Calculated properties

compound  space group  case  functional  remark  result
α-quartz silica  P3221  pair made of a F dopant on an O site and a B dopant on a Si site, charge -1, spin 1/2, about C1 symmetry, nucleus: O with 2 Si at 1.61 Å, 3.91 Å from the atom with the most spin  DD-PBE0 on HSE06 geometries  this charge is never the stable one  isotropic ¹⁷O HFCC -4.00 MHz; ¹⁷O dipolar hyperfine coupling T (A∥ = a_iso + 2T) -0.61 MHz; eQV_zz/h at the ¹⁷O nucleus -5.43 MHz; local spin population from Voronoi analysis 0.003 electrons
α-Al2O3  R-3c  interstitial H, charge 0, spin 1/2, about S6 symmetry, nucleus: O with 4 Al at 1.86 to 1.97 Å, 4.64 Å from the atom with the most spin, mean of 6 alike  HSE06  this charge is never the stable one  isotropic ¹⁷O HFCC -1.49 MHz; ¹⁷O dipolar hyperfine coupling T (A∥ = a_iso + 2T) -0.30 MHz; eQV_zz/h at the ¹⁷O nucleus 2.34 MHz; electric field gradient asymmetry parameter 0.51; local spin population from Voronoi analysis 0.002 electrons; site-projected net spin of p character (PAW sphere) 0.001 electrons
m-hafnium oxide  -  pair made of an O monovacancy and a Sn dopant on a Hf site, charge -1, spin 1/2, on the O site with 3 Hf at a mean 2.08 Å, about C1 symmetry, nucleus: O with 3 Hf at 2.09 to 2.14 Å and 1 Sn at 2.44 Å, 2.44 Å from the atom with the most spin  r2SCAN on HSE06 geometries  in a test radical the isotropic part was over 25% off the all-electron value  isotropic ¹⁷O HFCC -62.8 MHz; ¹⁷O dipolar hyperfine coupling T (A∥ = a_iso + 2T) -6.53 MHz
InGaZnO4  P2/m  Mg on Zn's site next to Zn on Ga's site, Ga and Zn ordered in rows, charge 0, spin 1/2, about C1 symmetry, nucleus: O with 1 Mg at 2.00 Å and 3 In at 2.17 to 2.18 Å, 2.85 Å from the atom with the most spin  PBEsol on HSE06 geometries  -  isotropic ¹⁷O HFCC -0.63 MHz; ¹⁷O dipolar hyperfine coupling T (A∥ = a_iso + 2T) -3.74 MHz; eQV_zz/h at the ¹⁷O nucleus 1.88 MHz; local spin population from Voronoi analysis 0.022 electrons